DFT results

We ran r²SCAN+rVV10 on BaIr2As2 [I4/mmm] and found that its magnetic moment is 0.0 μB/atom.
When Re2O5 [P6/mmm] is calculated with r²SCAN, the V/N is 19 Å³ per atom.
We ran vdW-DF3-opt2 on PbGe4Se5 [P3m1] and found that its magnetic moment is 0.0 μB/atom.
When Zr3Te2 [I4/mmm] is calculated with r²SCAN+D4, the photon-energy span of the hyperbolic band is 0.00 eV, the C* value in CIELAB colour space is 4, the CIE 1976 lightness (L*) is 68, the CIE a* is -2, the CIELAB b* is -4 and the minimum ħω_p over polarizations is 1.00 eV.
We ran r²SCAN+rVV10, for the best-conducting or the mean polarisation on distorted 1T-niobium ditelluride and found that its energy ħω_pl of the lowest plasma resonance (highest-conductivity or mean polarisation) is 19.30 eV.
When barium chloride [P-62m] is calculated with r²SCAN, for one domain at 0 K, the absolute value of the piezoelectric charge constant d_33 along the c axis is 0.0 pC/N.
We ran HSE on CsNbW2O9 [Cmm2] and found that its E_f is -2.4 eV/atom.
We ran r²SCAN on alumotantite (aluminum tantalate) and found that its E_f is -3.2 eV/atom.